| Crystal | Space group | Theory | Formation energy from the elements [eV/atom] |
|---|---|---|---|
| MnGa | P213 | PET-OMat-S (machine-learned potential) | -0.1 |